monoclinic HfO2 (space group P21/c, #14), Ir replacing Hf (Ir(Hf)), charge -2, spin 1/2, about C1 symmetry, nucleus: O with 1 Ir at 1.99 Å and 3 Hf at 2.11 to 2.25 Å, 1.99 Å from the atom with the most spin | DD-PBE0 on HSE06 geometries (remark: this charge is never the stable one) | isotropic hyperfine parameter a for ¹⁷O -6.71 MHz | A_dip(¹⁷O) (A∥ = A_iso + 2A_dip) -9.63 MHz | oxygen-17 quadrupole coupling constant (QCC) -2.49 MHz | spin density integrated over the atom's Voronoi cell 0.063 electrons
monoclinic ZrO2, Y replacing Zr (Y(Zr)), charge 0, spin 1/2, about C1 symmetry, nucleus: O with 2 Zr at 2.00 to 2.12 Å and 1 Y at 2.17 Å, 2.89 Å from the atom with the most spin | PBEsol on HSE06 geometries (remark: a lower, rearranged state exists) | isotropic hyperfine parameter a for ¹⁷O -4.39 MHz | A_dip(¹⁷O) (A∥ = A_iso + 2A_dip) -8.97 MHz | oxygen-17 quadrupole coupling constant (QCC) -1.13 MHz | spin density integrated over the atom's Voronoi cell 0.058 electrons
sapphire (Al2O3), C replacing Al complexed with Mg replacing Al (C(Al)–Mg(Al)), charge +2, spin 1, about C1 symmetry, nucleus: O with 2 Al at 1.85 to 1.90 Å and 1 Mg at 1.97 Å, with the most spin | r2SCAN on HSE06 geometries (remark: in a test radical the isotropic part was over 25% off the all-electron value) | isotropic hyperfine parameter a for ¹⁷O -46.5 MHz | A_dip(¹⁷O) (A∥ = A_iso + 2A_dip) -56.7 MHz
rutile SnO2, In replacing Sn complexed with N replacing O (In(Sn)–N(O)), charge +3, spin 1/2, about C1 symmetry, nucleus: O with 1 N at 1.34 Å and 2 Sn at 2.16 to 2.35 Å, 1.34 Å from the atom with the most spin | DD-PBE0 on HSE06 geometries | isotropic hyperfine parameter a for ¹⁷O -24.6 MHz | A_dip(¹⁷O) (A∥ = A_iso + 2A_dip) -36.8 MHz | oxygen-17 quadrupole coupling constant (QCC) -11.3 MHz | spin density integrated over the atom's Voronoi cell 0.203 electrons
HfSiO4 (space group I41/amd, #141), Mn replacing Hf (Mn(Hf)), charge +1, spin 2, about Cs symmetry, nucleus: O with 1 Si at 1.57 Å and 1 Hf at 2.07 Å, 2.74 Å from the atom with the most spin | DD-PBE0 on HSE06 geometries (remark: the ground state is unsure) | isotropic hyperfine parameter a for ¹⁷O -5.65 MHz | A_dip(¹⁷O) (A∥ = A_iso + 2A_dip) -5.19 MHz | oxygen-17 quadrupole coupling constant (QCC) 3.27 MHz | spin density integrated over the atom's Voronoi cell 0.117 electrons
C-type Y2O3, O self-interstitial complexed with an O self-interstitial (O(i)–O(i)), charge -1, spin 1/2, about C1 symmetry, nucleus: O with 1 O at 2.22 Å and 4 Y at 2.26 to 2.36 Å, 2.22 Å from the atom with the most spin | hybrid DFT (HSE06) (remark: this charge is never the stable one) | isotropic hyperfine parameter a for ¹⁷O -71.2 MHz | A_dip(¹⁷O) (A∥ = A_iso + 2A_dip) -60.0 MHz | oxygen-17 quadrupole coupling constant (QCC) -5.96 MHz | electric field gradient asymmetry parameter 0.23 | spin density integrated over the atom's Voronoi cell 0.372 electrons | s contribution to the site's PAW-sphere spin magnetisation 0.011 electrons
ordered Hf0.5Zr0.5O2 (space group Pc, #7), C replacing O complexed with Y replacing Zr (C(O)–Y(Zr)), polar orthorhombic phase, Hf and Zr in alternate (001) planes, charge +2, spin 1/2, on the O site with 2 Hf and 2 Zr at a mean 2.19 Å, about C1 symmetry, nucleus: O with 1 C at 1.38 Å, 2 Zr at 2.16 to 2.50 Å and 1 Hf at 2.30 Å, 1.38 Å from the atom with the most spin | DD-PBE0 on HSE06 geometries | isotropic hyperfine parameter a for ¹⁷O -9.05 MHz | A_dip(¹⁷O) (A∥ = A_iso + 2A_dip) -16.0 MHz | oxygen-17 quadrupole coupling constant (QCC) -6.59 MHz | spin density integrated over the atom's Voronoi cell 0.094 electrons
MgO (space group Fm-3m, #225), Ti replacing Mg complexed with an interstitial H atom (Ti(Mg)–H(i)), charge -1, spin 1, about C3v symmetry, nucleus: O with 5 Mg at 2.05 to 2.12 Å and 1 Ti at 2.23 Å, 2.23 Å from the atom with the most spin, mean of 3 alike | hybrid DFT (HSE06) | isotropic hyperfine parameter a for ¹⁷O 0.91 MHz | A_dip(¹⁷O) (A∥ = A_iso + 2A_dip) -0.92 MHz | oxygen-17 quadrupole coupling constant (QCC) -0.16 MHz | electric field gradient asymmetry parameter 0.61 | spin density integrated over the atom's Voronoi cell 0.033 electrons | PAW-sphere p spin population of the atom 0.005 electrons